First-principles data

non-crystalline InGaZnO4, In atom (bonded to 5 O; 3.72 Å from the defect) at interstitial H (charge -1; as H on metal; nearest metals Ga at 1.7 Å, Zn at 1.8 Å, Ga at 2.9 Å, Zn at 2.9 Å and Ga at 3.2 Å); LAK on r²SCAN geometries (remark: such values missed their lab check, which had only other elements; a learned potential made the glass; usually not the lowest form at this charge); ¹¹⁵In nuclear quadrupole coupling constant (C_Q): 192 MHz